* W-doped β-Ga2O3 (C2/m, 8.33% of Ga sites substituted, 3.2×10²¹ cm⁻³), periodically repeated neutral dopants, site with 6 O neighbors and point symmetry m, r2SCAN lattice constants of the pristine host, no SOC: r²SCAN (remark: not checked against measurements; dopant states pin the Fermi level, so the carrier count is an estimate) mean energy of the majority-spin W d level in the conduction band (above the valence band edge) 3.34 eV, bottom of the majority-spin W d level in the conduction band (above the valence band edge) 2.86 eV, top of the majority-spin W d level in the conduction band (above the valence band edge) 3.61 eV, filling of the majority-spin W d level in the conduction band 98 %, share on W of the majority-spin W d level in the conduction band 78 %